Calculated properties

| Formula | Space group | Case | Method | Result |
|---|---|---|---|---|
| AlB₆N₇ | C2 | neutral V_N center (site 3 of 4), 56-site supercell, all Δμ = 0 relative to the elemental phases | r²SCAN+D3(BJ) | defect formation energy 7.69 eV |
| Mn4Co8GaSi3 | R-3m | - | BEEF-vdW | density of states within about 0.4 eV of the Fermi level 0.375 states/eV per atom; spin polarisation near the Fermi level 80.82 %; largest spin moment on one atom 2.908 μB |
| Ti2Ru | Cmcm | neutral Ti-on-Ru antisite, 36-atom cell | hybrid DFT (HSE06) | density of states within about 0.4 eV of the Fermi level 0.563 states/eV per atom |
| Ni2Si | - | (100) film, about 8 Å thick, with Co for the outermost Ni | HISS | net moment 0.19 μB/atom |